Simulation summary

## Sc₂S in P6₃/mmc
r2SCAN+rVV10 results
formation energy: -1.37 eV per atom

## Sc₄InSnC₂ in P6̄m2
PBEsol results
formation energy: -0.68 eV per atom

## Zr₂InS₄ in P2/m
optB86b-vdW results
formation energy: -1.48 eV per atom

## InNbO4 in I-4m2
PBEsol results
formation energy: -2.23 eV per atom

## Na₂PtS₂ in Immm
r2SCAN+SOC results
formation energy: -1.02 eV per atom

## Mg₂ZnBN₃ in P6₃/mmc
SevenNet-0 (machine-learned potential) results
formation energy: -0.75 eV per atom

## NbWRu₆Si₄ in I4/mmm
optB86b-vdW results
formation energy: -0.45 eV per atom

## SrCa₂LiN in P4/mmm
PET-OMAD-S (machine-learned potential) results
formation energy: -0.41 eV per atom

## Pt3Si2 in P-3m1
LDA results
formation energy: -0.55 eV per atom

## Zn₂HfO₄ in Cmmm
LDA results
formation energy: -2.54 eV per atom

## Na₄TlI₅ in Immm
r²SCAN results
formation energy: -1.44 eV per atom

## Mn6AlGaN2 in Fm-3m
PBEsol results
formation energy: -0.45 eV per atom

## In₂Al₅Sb₇ in I4̄m2
r2SCAN+D4 results
remark: doubtful: it includes the strain energy of another functional's geometry
formation energy: -0.22 eV per atom

## K₃NaSe₄O₁₀ in Pm
MACE-MPA-0+D3(BJ) (machine-learned potential) results
formation energy: -1.34 eV per atom

## GaAl7N4As4 in R3m
r²SCAN results
formation energy: -0.60 eV per atom

## Sr3CaN2Br2 in R-3m
r2SCAN+D3(BJ) results
remark: doubtful: it includes the strain energy of another functional's geometry
formation energy: -1.59 eV per atom